Calculated properties

Formula & Case & Theory & Remark & out-of-plane polar off-centering of cations relative to anions in cation plane 2 [Å] & out-of-plane polar off-centering of cations relative to anions in cation plane 3 [Å] & out-of-plane polar off-centering of cations relative to anions in cation plane 4 [Å] & out-of-plane polar off-centering of cations relative to anions in cation plane 5 [Å] & out-of-plane polar off-centering of cations relative to anions in cation plane 6 [Å] & out-of-plane polar off-centering of cations relative to anions in cation plane 7 [Å] \\
\hline
ferroelectric o-phase (Pca21) Hf0.5Zr0.5O2 (001) layer between two grounded Ti-terminated TiN (111) contacts & 8 cation planes thick, ordered alloy, rock-salt TiN strained to fit the film, abrupt single-domain model, polarization counted from cubic fluorite, with Y in place of all the outermost cations and 1/2 O removed for each outermost cation at its top interface, polarized toward the top interface, planes counted from the interface that the polarization points away from & r2SCAN+rVV10 & not checked against measurements & 0.26 & 0.27 & 0.27 & 0.27 & 0.26 & 0.25 \\